Compound; Space group; Case; Theory; Work function [eV]
CoNi; Pnma; (100)-oriented surface, 8.5 Å thick layer; DFT-r2SCAN; 4.76